[DD-PBE0 on HSE06 geometries] gallium nitride GaN, Au at the Ga position (Au_Ga), charge +1, spin 3/2, about C3v symmetry, nucleus: Ga with 4 N at 1.93 to 1.95 Å, 3.24 Å from the atom with the most spin, mean of 6 alike (remark: the isotropic part lacks core polarization): Fermi contact term for ⁶⁹Ga = -17.5 MHz, anisotropic part (A∥ − a_iso)/2 of the ⁶⁹Ga hyperfine interaction = -0.73 MHz